DFT results

According to DFT (PBEsol), MnCo₃PbGa₃ (space group #146) (-1% (0001) biaxial strain) has a volume per atom of 13.7 Å³ per atom.
At the DFT (PBE) level, MoZrN₂ (space group #187) shows a volume per atom of 11.0 Å³ per atom.
At the DFT (PBEsol) level, InAsNi₂O₆ (space group #146) (in the unit cell of InSbNi₂O₆) shows a wavenumber of the lowest-lying optical phonon at the Brillouin zone centre (negative if imaginary) of 132.7 cm⁻¹.
At the DFT (PBE) level, BaSnO₂S (space group #123) shows an E_f of -1.59 eV per atom.
According to r2SCAN meta-GGA, YAgCoF₆ (space group #150) has a magnetic moment of 0.33 Bohr magnetons per atom.
At the rVV10 level, TaSiCSn (space group P3m1) shows a volumetric mass density of 8.245 g/cc, a mean NN distance of 2.247 Å, a cell parameter a of 3.175 Å, a cell parameter along the c axis of 23.52 Å and a mean distance between the Ta site and its first-shell neighbors of 2.954 Å.
At the SevenNet-0 (machine-learned potential) level, Mg₂Cd₂Zn₃O₇ (space group #160) shows a K_0 of 110 GPa.
According to HSE06 hybrid DFT, Ba2SbVO6 (space group Amm2) has a computed VBM–CBM gap of 4.01 eV.